First-principles data

r2SCAN run on MgW2C3 in C2/m finished: density = 11.38 g/cm³, cohesive energy = 6.62 eV/atom, states at Fermi level = 0.27 per eV per atom
r2SCAN run on AlSnSr in P-3m1 finished: net moment = 0.00 μB per atom